Relaxed structures from a DFT study of N on As's site next to a vacancy of Ga in GaAs (F-43m)

They can include metastable forms and reference structures, such as a clean host or a free molecule. Learned potentials proposed many of the starting structures, and made any amorphous part.

A periodic cell (As127Ga127N, charge -3), relaxed in DD-r2SCAN (8.6% exact exchange):
255
Lattice="-11.3152 11.3152 11.3152 11.3152 -11.3152 11.3152 11.3152 11.3152 -11.3152" pbc="T T T"
As 12.732 7.072 -7.072
As 9.9 9.9 -7.076
As 7.071 12.733 -7.072
Ga 11.315 5.659 -5.655
Ga 8.483 8.483 -5.66
Ga 5.658 11.316 -5.655
As 12.734 4.256 -4.229
As 9.897 7.071 -4.238
As 7.07 9.898 -4.238
As 4.256 12.734 -4.229
Ga 11.311 2.831 -2.83
Ga 16.987 2.839 -2.823
Ga 8.469 5.645 -2.837
Ga 14.139 5.686 -2.799
Ga 5.645 8.469 -2.837
Ga 11.31 8.491 -2.813
Ga 2.831 11.311 -2.83
Ga 8.49 11.311 -2.813
Ga 5.686 14.14 -2.799
Ga 2.838 16.987 -2.823
As 12.73 1.418 -1.414
As 4.222 4.223 -1.438
As 9.896 4.246 -1.417
As 15.557 4.254 -1.407
As 7.066 7.067 -1.419
As 12.733 7.114 -1.37
As 4.245 9.897 -1.417
As 9.904 9.904 -1.397
As 1.417 12.73 -1.414
As 7.114 12.733 -1.37
As 4.253 15.557 -1.407
Ga 11.312 0 -0.001
Ga 16.985 0.014 -0.012
Ga 2.798 2.799 -0.034
Ga 8.456 2.824 -0.029
Ga 14.139 2.84 0.007
Ga 5.64 5.641 -0.024
Ga 11.302 5.673 0.01
Ga 2.824 8.457 -0.029
Ga 8.48 8.48 0.011
Ga 0 11.313 -0.001
Ga 5.673 11.303 0.01
Ga 2.84 14.14 0.007
Ga 0.014 16.985 -0.012
As 12.729 -1.415 1.415
As 4.237 1.412 1.402
As 9.887 1.419 1.401
As 15.559 1.418 1.414
As 1.411 4.238 1.402
As 7.064 4.242 1.404
As 12.726 4.255 1.42
As 4.241 7.065 1.404
As 9.909 7.088 1.426
As 1.418 9.887 1.401
As 7.087 9.909 1.426
As -1.416 12.729 1.415
As 4.255 12.727 1.42
As 1.417 15.559 1.414
Ga 16.981 -2.822 2.82
Ga 2.832 -0.01 2.819
Ga 8.487 -0.004 2.827
Ga 14.143 0.004 2.829
Ga 19.804 0.008 2.819
Ga -0.011 2.833 2.819
Ga 5.65 2.825 2.817
Ga 11.304 2.839 2.825
Ga 16.966 2.84 2.833
Ga 2.824 5.651 2.817
Ga 8.48 5.672 2.819
Ga -0.005 8.488 2.827
Ga 5.672 8.481 2.819
Ga 2.838 11.305 2.825
Ga 0.004 14.144 2.829
Ga 2.84 16.966 2.833
Ga 0.007 19.805 2.819
Ga 14.113 5.692 2.859
Ga 11.22 8.571 2.914
Ga 8.57 11.22 2.914
Ga 5.692 14.114 2.859
As 4.256 -1.428 4.239
As 9.902 -1.419 4.244
As 15.558 -1.415 4.244
As 1.413 1.413 4.237
As 7.071 1.415 4.24
As 12.728 1.421 4.245
As 4.244 4.244 4.24
As -1.428 4.256 4.239
As 9.901 4.256 4.242
As 15.552 4.255 4.246
As 1.414 7.072 4.24
As 7.086 7.087 4.248
As -1.42 9.903 4.244
As 4.256 9.901 4.242
As 1.42 12.728 4.245
As -1.416 15.558 4.244
As 4.255 15.553 4.246
As 12.718 7.118 4.254
As 7.117 12.719 4.254
As 10.059 10.06 4.412
Ga 14.137 -2.843 5.647
Ga 5.67 5.67 5.644
Ga 8.565 8.565 5.578
Ga -2.844 14.137 5.647
Ga 5.673 -5.668 5.67
Ga 2.831 -2.827 5.662
Ga 8.491 -2.844 5.662
Ga -0.001 0 5.658
Ga 5.658 -0.002 5.657
Ga 11.314 0 5.658
Ga -2.828 2.831 5.662
Ga 2.828 2.829 5.654
Ga 8.489 2.839 5.65
Ga 14.147 2.839 5.668
Ga -5.668 5.673 5.67
Ga -0.003 5.659 5.657
Ga 11.316 5.696 5.657
Ga -2.845 8.491 5.662
Ga 2.838 8.49 5.65
Ga -0.001 11.315 5.658
Ga 5.696 11.316 5.657
Ga 2.838 14.148 5.668
As 12.561 10.06 6.913
As 10.059 12.561 6.913
As 9.904 -4.26 7.069
As 15.547 -4.263 7.061
As 4.245 -4.24 7.076
As 1.413 -1.412 7.077
As 7.07 -1.419 7.075
As 12.729 -1.419 7.07
As -1.413 1.414 7.077
As 4.243 1.414 7.073
As 9.9 1.418 7.073
As -4.241 4.246 7.076
As 1.414 4.243 7.073
As 7.079 4.253 7.068
As 12.731 4.256 7.072
As -1.42 7.071 7.075
As 4.252 7.079 7.068
As 9.906 7.108 7.066
As -4.261 9.904 7.069
As 1.418 9.9 7.073
As 7.107 9.907 7.066
As -1.42 12.729 7.07
As 4.256 12.731 7.072
As -4.264 15.547 7.061
Ga 14.112 -5.747 8.402
Ga 11.394 8.565 8.408
Ga 8.565 11.395 8.408
Ga -5.748 14.113 8.402
Ga 8.48 -5.669 8.493
Ga 5.645 -2.82 8.504
Ga 11.31 -2.844 8.482
Ga 2.821 0.011 8.501
Ga 8.483 0.002 8.49
Ga 0.01 2.822 8.501
Ga 5.666 2.838 8.479
Ga 11.322 2.839 8.483
Ga -2.821 5.645 8.504
Ga 2.837 5.666 8.479
Ga 8.51 5.686 8.463
Ga -5.669 8.48 8.493
Ga 0.002 8.483 8.49
Ga 5.686 8.51 8.463
Ga -2.845 11.311 8.482
Ga 2.838 11.323 8.483
As 9.909 -7.083 9.885
As 12.733 -4.287 9.859
As 7.066 -4.238 9.906
As 4.231 -1.403 9.921
As 9.897 -1.419 9.902
As 1.417 1.417 9.924
As 7.066 1.417 9.906
As -1.404 4.232 9.921
As 4.252 4.253 9.891
As 9.905 4.253 9.894
As -4.239 7.067 9.906
As 1.417 7.067 9.906
As 7.083 7.084 9.889
As 12.724 7.087 9.886
As -7.083 9.909 9.885
As -1.42 9.898 9.902
As 4.252 9.905 9.894
As 9.906 9.907 9.865
As -4.288 12.733 9.859
As 7.086 12.725 9.886
Ga 8.48 -8.476 11.301
Ga 11.302 -5.668 11.3
Ga 5.64 -5.634 11.332
Ga 8.469 -2.82 11.328
Ga 5.633 0.024 11.34
Ga 2.849 2.85 11.329
Ga 8.493 2.838 11.307
Ga -5.634 5.641 11.332
Ga 0.024 5.633 11.34
Ga 5.672 5.672 11.301
Ga -8.477 8.481 11.301
Ga -2.821 8.469 11.328
Ga 2.837 8.494 11.307
Ga 8.51 8.51 11.287
Ga -5.668 11.303 11.3
Ga 2.797 -2.744 11.405
Ga -0.001 0 11.363
Ga -2.745 2.798 11.405
As 9.901 -9.899 12.717
As 7.064 -7.062 12.731
As 9.896 -4.24 12.727
As 7.051 -1.403 12.741
As 7.082 4.253 12.72
As -7.062 7.065 12.731
As -1.404 7.052 12.741
As 4.252 7.082 12.72
As 9.905 7.079 12.72
As -9.9 9.901 12.717
As -4.241 9.897 12.727
As 7.079 9.905 12.72
As 4.222 -4.219 12.75
As 4.215 1.417 12.757
As -4.22 4.223 12.75
As 1.417 4.216 12.757
As 1.4 -1.322 12.854
As -1.322 1.4 12.854
Ga 8.456 -5.629 14.149
Ga 5.643 2.85 14.123
Ga 2.849 5.644 14.123
Ga 8.493 5.666 14.135
Ga -5.629 8.457 14.149
Ga 5.567 -2.744 14.175
Ga 8.471 0.011 14.151
Ga -2.745 5.568 14.175
Ga 0.01 8.472 14.151
Ga 2.621 0.314 14.351
Ga 0.313 2.622 14.351
N 1.695 1.695 15.278
As 7.028 -4.201 15.555
As 4.118 -1.322 15.573
As 7.049 1.417 15.556
As -1.322 4.119 15.573
As 4.215 4.216 15.555
As -4.201 7.028 15.555
As 1.417 7.049 15.556
As 7.066 7.067 15.556
Ga 2.621 2.622 16.659
Ga 5.633 5.633 16.949
Ga 5.609 0 16.973
Ga -0.001 5.61 16.973
Ga 2.744 -2.744 17.068
Ga -2.745 2.744 17.068
As 4.118 1.4 18.295
As 1.4 4.119 18.295
As 4.232 -4.227 18.379
As -4.228 4.232 18.379
Ga 2.744 -0.095 19.717
Ga -0.095 2.744 19.717
As 1.403 1.404 21.171
Ga 0 0.001 22.592

A periodic cell (As127Ga127N, charge -1, net moment 2 μB), relaxed in r2SCAN:
255
Lattice="-11.3358 11.3358 11.3358 11.3358 -11.3358 11.3358 11.3358 11.3358 -11.3358" pbc="T T T"
Ga 11.34 8.504 -8.504
Ga 8.503 11.341 -8.504
As 12.755 7.084 -7.083
As 9.918 9.918 -7.084
As 7.083 12.756 -7.083
Ga 11.334 5.668 -5.665
Ga 8.498 8.498 -5.668
Ga 5.668 11.335 -5.665
As 12.756 4.265 -4.237
As 9.916 7.084 -4.246
As 7.083 9.917 -4.246
As 4.264 12.756 -4.237
Ga 11.333 2.841 -2.83
Ga 17.015 2.837 -2.838
Ga 8.49 5.661 -2.838
Ga 14.168 5.693 -2.81
Ga 5.66 8.49 -2.838
Ga 11.333 8.505 -2.824
Ga 2.841 11.334 -2.83
Ga 8.504 11.334 -2.824
Ga 5.692 14.169 -2.81
Ga 2.836 17.016 -2.838
As 12.75 1.42 -1.416
As 4.237 4.237 -1.439
As 9.916 4.263 -1.41
As 15.59 4.258 -1.414
As 7.085 7.085 -1.415
As 12.759 7.128 -1.376
As 4.263 9.916 -1.41
As 9.924 9.925 -1.407
As 1.419 12.751 -1.416
As 7.127 12.76 -1.376
As 4.257 15.591 -1.414
Ga 11.332 -0.001 0
Ga 2.823 2.824 -0.015
Ga 8.477 2.833 -0.024
Ga 14.17 2.839 0
Ga 5.659 5.66 -0.017
Ga 11.335 5.692 0.017
Ga 2.833 8.478 -0.024
Ga 8.506 8.506 0.009
Ga -0.002 11.333 0
Ga 5.691 11.335 0.017
Ga 2.838 14.17 0
As 12.749 -1.418 1.419
As 18.422 -1.413 1.419
As 4.248 1.416 1.41
As 9.905 1.42 1.403
As 15.588 1.42 1.415
As 1.416 4.249 1.41
As 7.081 4.255 1.41
As 12.751 4.258 1.419
As 4.254 7.082 1.41
As 9.928 7.119 1.446
As 1.42 9.905 1.403
As 7.119 9.929 1.446
As -1.418 12.75 1.419
As 4.257 12.752 1.419
As 1.419 15.589 1.415
As -1.414 18.423 1.419
Ga 17.006 -2.83 2.834
Ga 2.839 -0.007 2.832
Ga 8.498 -0.002 2.827
Ga 14.17 -0.001 2.833
Ga -0.007 2.84 2.832
Ga 5.667 2.835 2.829
Ga 11.329 2.836 2.828
Ga 17.003 2.839 2.834
Ga 2.834 5.668 2.829
Ga 8.505 5.68 2.832
Ga 14.159 5.684 2.844
Ga -0.003 8.498 2.827
Ga 5.679 8.506 2.832
Ga 2.836 11.329 2.828
Ga -0.001 14.171 2.833
Ga 5.683 14.16 2.844
Ga -2.831 17.007 2.834
Ga 2.838 17.004 2.834
Ga 11.318 8.581 2.901
Ga 8.58 11.319 2.901
As 4.264 -1.431 4.248
As 9.917 -1.42 4.248
As 1.417 1.418 4.248
As 7.083 1.415 4.248
As -1.431 4.265 4.248
As 4.253 4.253 4.249
As 9.92 4.255 4.249
As 1.414 7.084 4.248
As -1.421 9.917 4.248
As 4.255 9.92 4.249
As 15.585 -1.417 4.254
As 12.753 1.42 4.251
As 15.584 4.258 4.252
As 7.093 7.094 4.254
As 12.746 7.104 4.257
As 7.103 12.747 4.257
As 1.419 12.753 4.251
As -1.418 15.585 4.254
As 4.257 15.585 4.252
As 10.007 10.007 4.405
Ga 2.841 -2.838 5.67
Ga 8.504 -2.843 5.67
Ga 14.162 -2.846 5.661
Ga 0 0 5.669
Ga 5.667 -0.003 5.669
Ga 11.335 -0.001 5.668
Ga -2.838 2.841 5.67
Ga 2.834 2.835 5.669
Ga 8.503 2.836 5.663
Ga 14.175 2.836 5.675
Ga -0.004 5.668 5.669
Ga 5.674 5.675 5.667
Ga 11.333 5.684 5.671
Ga -2.844 8.505 5.67
Ga 2.836 8.504 5.663
Ga 8.534 8.535 5.657
Ga -0.002 11.336 5.668
Ga 5.683 11.333 5.671
Ga -2.846 14.163 5.661
Ga 2.836 14.176 5.675
As 12.598 10.007 6.997
As 10.007 12.599 6.997
As 4.263 -4.258 7.088
As 9.924 -4.261 7.079
As 15.579 -4.266 7.075
As 1.419 -1.418 7.089
As 7.083 -1.422 7.087
As 12.755 -1.42 7.087
As -1.419 1.42 7.089
As 4.249 1.414 7.086
As 9.918 1.417 7.086
As 1.413 4.249 7.086
As 7.086 4.249 7.082
As -4.258 4.263 7.088
As 12.754 4.255 7.084
As -1.422 7.084 7.087
As 4.249 7.087 7.082
As 9.909 7.083 7.094
As -4.262 9.925 7.079
As 1.416 9.918 7.086
As 7.083 9.91 7.094
As -1.421 12.756 7.087
As 4.255 12.755 7.084
As -4.267 15.58 7.075
Ga 14.149 -5.745 8.424
Ga -5.745 14.149 8.424
Ga 8.506 -5.677 8.498
Ga 5.66 -2.83 8.514
Ga 11.333 -2.843 8.499
Ga 2.826 0.007 8.514
Ga 8.498 0 8.506
Ga 0.007 2.827 8.514
Ga 5.67 2.835 8.498
Ga 11.34 2.836 8.5
Ga -2.83 5.661 8.514
Ga 2.834 5.671 8.498
Ga 8.503 5.668 8.501
Ga -5.678 8.506 8.498
Ga -0.001 8.498 8.506
Ga 5.667 8.503 8.501
Ga 11.346 8.535 8.469
Ga -2.844 11.334 8.499
Ga 2.835 11.341 8.5
Ga 8.534 11.347 8.469
As 9.928 -7.113 9.885
As 7.085 -4.252 9.919
As 12.759 -4.291 9.876
As 4.243 -1.407 9.935
As 9.916 -1.422 9.92
As 1.42 1.421 9.938
As 7.079 1.417 9.924
As -1.408 4.244 9.935
As 9.922 4.249 9.917
As 4.259 4.26 9.906
As -4.253 7.085 9.919
As 1.417 7.08 9.924
As 7.087 7.087 9.917
As 12.75 7.094 9.91
As -7.114 9.929 9.885
As -1.422 9.917 9.92
As 4.249 9.922 9.917
As 9.909 9.91 9.921
As -4.292 12.76 9.876
As 7.093 12.75 9.91
Ga 8.505 -8.499 11.324
Ga 5.659 -5.65 11.344
Ga 11.335 -5.685 11.312
Ga 8.49 -2.83 11.343
Ga 8.505 2.835 11.333
Ga 2.856 2.856 11.342
Ga -5.651 5.66 11.345
Ga 5.673 5.674 11.33
Ga 11.336 5.675 11.329
Ga -8.5 8.506 11.324
Ga -2.83 8.49 11.343
Ga 2.834 8.506 11.333
Ga 8.503 8.504 11.337
Ga -5.685 11.335 11.312
Ga 5.674 11.337 11.329
Ga 11.333 11.333 11.32
Ga 2.813 -2.756 11.413
Ga -0.001 0 11.369
Ga 5.647 0.019 11.357
Ga -2.757 2.813 11.413
Ga 0.019 5.647 11.357
As 9.92 -9.917 12.749
As 7.081 -7.078 12.749
As 9.916 -4.258 12.741
As 7.098 4.26 12.744
As -7.078 7.082 12.749
As 4.259 7.098 12.744
As -9.917 9.92 12.749
As -4.258 9.916 12.741
As 4.237 -4.229 12.767
As 7.069 -1.407 12.76
As 4.232 1.428 12.772
As -4.229 4.237 12.767
As 1.428 4.232 12.772
As -1.408 7.069 12.76
As 1.422 -1.306 12.866
As -1.307 1.422 12.866
Ga 5.661 2.856 14.148
Ga 2.856 5.662 14.148
Ga 8.477 -5.643 14.171
Ga 5.59 -2.756 14.191
Ga 8.49 0.007 14.177
Ga -2.757 5.591 14.191
Ga -5.644 8.478 14.171
Ga 0.007 8.49 14.177
Ga 2.642 0.336 14.362
Ga 0.336 2.642 14.362
N 1.686 1.686 15.317
As 7.044 -4.208 15.58
As 4.137 -1.306 15.582
As 7.065 1.421 15.583
As -1.307 4.138 15.582
As 4.231 4.232 15.576
As -4.209 7.045 15.58
As 1.42 7.066 15.583
As 7.079 7.08 15.587
Ga 2.642 2.642 16.668
Ga 5.651 -5.644 17.005
Ga 2.766 -2.755 17.021
Ga 5.634 0 17.004
Ga -2.756 2.767 17.021
Ga -0.001 5.635 17.004
Ga 5.647 5.647 16.985
Ga -5.644 5.651 17.005
As 4.137 1.422 18.31
As 1.422 4.138 18.31
As 4.222 -4.217 18.411
As -4.217 4.222 18.411
Ga 2.766 -0.017 19.759
Ga -0.017 2.767 19.759
As 1.41 1.411 21.236

A periodic cell (As127Ga127N, charge -3), relaxed in r2SCAN:
255
Lattice="-11.3358 11.3358 11.3358 11.3358 -11.3358 11.3358 11.3358 11.3358 -11.3358" pbc="T T T"
As 12.756 7.085 -7.085
As 9.918 9.918 -7.089
As 7.084 12.756 -7.085
Ga 11.336 5.669 -5.665
Ga 8.498 8.499 -5.67
Ga 5.668 11.336 -5.665
As 12.757 4.264 -4.237
As 9.916 7.084 -4.246
As 7.083 9.916 -4.246
As 4.264 12.757 -4.237
Ga 11.331 2.836 -2.835
Ga 17.018 2.844 -2.828
Ga 8.484 5.656 -2.842
Ga 14.165 5.697 -2.804
Ga 5.655 8.485 -2.842
Ga 11.331 8.507 -2.818
Ga 2.836 11.332 -2.835
Ga 8.506 11.331 -2.818
Ga 5.696 14.165 -2.804
Ga 2.843 17.019 -2.828
As 12.753 1.42 -1.416
As 4.23 4.231 -1.441
As 9.914 4.254 -1.42
As 15.585 4.261 -1.409
As 7.079 7.08 -1.422
As 12.756 7.127 -1.373
As 4.253 9.915 -1.42
As 9.922 9.923 -1.4
As 1.42 12.753 -1.416
As 7.127 12.757 -1.373
As 4.261 15.586 -1.409
Ga 11.333 0 -0.001
Ga 17.016 0.014 -0.013
Ga 2.803 2.804 -0.034
Ga 8.472 2.83 -0.029
Ga 14.165 2.846 0.007
Ga 5.651 5.651 -0.024
Ga 11.322 5.684 0.011
Ga 2.829 8.472 -0.029
Ga 8.495 8.496 0.011
Ga 0 11.333 -0.001
Ga 5.684 11.323 0.011
Ga 2.845 14.166 0.007
Ga 0.014 17.017 -0.013
As 12.752 -1.418 1.417
As 4.245 1.414 1.405
As 9.905 1.422 1.404
As 15.587 1.42 1.416
As 1.413 4.245 1.405
As 7.077 4.25 1.407
As 12.749 4.263 1.423
As 4.249 7.077 1.407
As 9.927 7.102 1.429
As 1.421 9.905 1.404
As 7.101 9.928 1.429
As 4.263 12.75 1.423
As -1.418 12.753 1.417
As 1.42 15.588 1.416
Ga 17.012 -2.827 2.825
Ga 2.837 -0.01 2.824
Ga 8.503 -0.004 2.832
Ga 14.169 0.004 2.834
Ga 19.841 0.008 2.824
Ga -0.011 2.838 2.824
Ga 5.661 2.83 2.822
Ga 11.325 2.844 2.83
Ga 16.996 2.846 2.838
Ga 2.829 5.661 2.822
Ga 8.496 5.683 2.824
Ga -0.005 8.503 2.832
Ga 5.682 8.497 2.824
Ga 2.844 11.325 2.83
Ga 0.004 14.17 2.834
Ga -2.827 17.012 2.825
Ga 2.845 16.997 2.838
Ga 0.007 19.841 2.824
Ga 14.139 5.703 2.865
Ga 11.24 8.588 2.92
Ga 8.587 11.24 2.92
Ga 5.702 14.139 2.865
As 4.264 -1.431 4.247
As 1.415 1.416 4.245
As 7.084 1.417 4.248
As -1.431 4.264 4.247
As 4.252 4.252 4.248
As 9.919 4.264 4.25
As 1.417 7.085 4.248
As 4.264 9.919 4.249
As 9.92 -1.422 4.252
As 15.586 -1.418 4.251
As 12.751 1.423 4.252
As 15.581 4.263 4.254
As 7.1 7.101 4.256
As 12.742 7.131 4.262
As -1.423 9.921 4.252
As 7.131 12.742 4.262
As 1.423 12.752 4.252
As -1.418 15.587 4.251
As 4.263 15.581 4.254
As 10.081 10.081 4.424
Ga 8.581 8.581 5.589
Ga 5.684 -5.678 5.681
Ga 2.836 -2.833 5.672
Ga 8.506 -2.849 5.673
Ga 14.162 -2.849 5.657
Ga -0.001 0 5.668
Ga 5.668 -0.002 5.668
Ga 11.335 0 5.669
Ga -2.833 2.836 5.672
Ga 2.833 2.834 5.664
Ga 8.505 2.844 5.66
Ga 14.173 2.844 5.679
Ga -5.679 5.684 5.681
Ga -0.003 5.669 5.668
Ga 5.68 5.681 5.654
Ga 11.336 5.707 5.667
Ga -2.85 8.507 5.673
Ga 2.843 8.505 5.66
Ga -0.001 11.335 5.669
Ga 5.706 11.337 5.667
Ga -2.849 14.163 5.657
Ga 2.844 14.174 5.679
As 12.579 10.081 6.923
As 10.081 12.58 6.923
As 9.922 -4.268 7.081
As 15.575 -4.271 7.074
As 4.253 -4.248 7.089
As 1.416 -1.415 7.09
As 7.083 -1.422 7.088
As 12.752 -1.422 7.083
As -1.416 1.417 7.09
As 4.25 1.417 7.086
As 9.918 1.421 7.086
As -4.249 4.254 7.089
As 1.416 4.251 7.086
As 7.092 4.261 7.08
As 12.754 4.264 7.085
As -1.422 7.084 7.088
As 4.26 7.092 7.08
As 9.924 7.121 7.079
As -4.269 9.923 7.081
As 1.42 9.918 7.086
As 7.12 9.925 7.079
As -1.423 12.753 7.083
As 4.264 12.755 7.085
As -4.272 15.576 7.074
Ga 14.138 -5.758 8.417
Ga 11.415 8.581 8.423
Ga 8.581 11.415 8.423
Ga -5.759 14.139 8.417
Ga 8.495 -5.679 8.508
Ga 5.655 -2.825 8.519
Ga 11.331 -2.849 8.497
Ga 2.827 0.011 8.517
Ga 8.498 0.002 8.505
Ga 0.01 2.827 8.517
Ga 5.676 2.843 8.495
Ga 11.343 2.844 8.499
Ga -2.826 5.656 8.519
Ga 2.843 5.676 8.495
Ga 8.525 5.697 8.478
Ga -5.68 8.496 8.508
Ga 0.002 8.499 8.505
Ga 5.696 8.526 8.478
Ga -2.85 11.331 8.497
Ga 2.843 11.344 8.499
As 9.927 -7.097 9.902
As 12.756 -4.295 9.877
As 7.079 -4.246 9.924
As 4.239 -1.405 9.939
As 9.916 -1.422 9.92
As 1.419 1.42 9.942
As 7.079 1.42 9.924
As -1.406 4.24 9.939
As 4.26 4.261 9.909
As 9.923 4.261 9.912
As -4.247 7.08 9.924
As 1.42 7.08 9.924
As 7.096 7.097 9.907
As 12.747 7.101 9.903
As -7.097 9.928 9.902
As -1.422 9.916 9.92
As 4.26 9.924 9.912
As 9.924 9.925 9.883
As 7.1 12.748 9.903
As -4.296 12.757 9.877
Ga 8.496 -8.492 11.321
Ga 11.322 -5.678 11.32
Ga 8.484 -2.825 11.348
Ga 8.509 2.843 11.327
Ga 5.682 5.683 11.321
Ga -8.493 8.497 11.321
Ga -2.826 8.485 11.348
Ga 2.843 8.509 11.328
Ga 8.525 8.526 11.307
Ga -5.679 11.323 11.32
Ga 5.651 -5.644 11.353
Ga 2.802 -2.749 11.426
Ga -0.001 0 11.384
Ga 5.643 0.024 11.36
Ga -2.75 2.803 11.426
Ga 2.854 2.855 11.35
Ga 0.024 5.644 11.36
Ga -5.645 5.651 11.353
As 9.919 -9.917 12.74
As 7.095 4.261 12.743
As 4.26 7.095 12.743
As 9.923 7.092 12.743
As -9.918 9.92 12.74
As 7.092 9.924 12.743
As 7.077 -7.075 12.754
As 4.23 -4.227 12.773
As 9.914 -4.248 12.75
As 7.064 -1.405 12.764
As 4.223 1.42 12.781
As -4.227 4.231 12.773
As 1.419 4.223 12.781
As -7.075 7.078 12.754
As -1.406 7.065 12.764
As -4.249 9.915 12.75
As 1.402 -1.324 12.879
As -1.325 1.402 12.879
Ga 5.653 2.855 14.149
Ga 2.854 5.654 14.149
Ga 8.472 -5.639 14.174
Ga 5.577 -2.749 14.201
Ga 8.487 0.011 14.177
Ga -2.75 5.578 14.201
Ga -5.64 8.472 14.174
Ga 0.01 8.487 14.177
Ga 2.626 0.314 14.377
Ga 0.313 2.627 14.377
N 1.694 1.695 15.309
As 7.04 -4.208 15.583
As 4.125 -1.324 15.602
As 7.061 1.42 15.584
As -1.325 4.125 15.602
As 4.223 4.223 15.584
As -4.209 7.041 15.583
As 1.419 7.062 15.584
As 7.079 7.08 15.584
Ga 2.626 2.627 16.69
Ga 5.619 0 17.004
Ga -0.001 5.62 17.004
Ga 5.643 5.644 16.98
Ga 2.747 -2.748 17.099
Ga -2.749 2.748 17.099
As 4.125 1.402 18.328
As 1.402 4.125 18.328
As 4.239 -4.234 18.412
As -4.235 4.239 18.412
Ga 2.747 -0.095 19.752
Ga -0.096 2.748 19.752
As 1.406 1.406 21.208
Ga 0 0.001 22.633
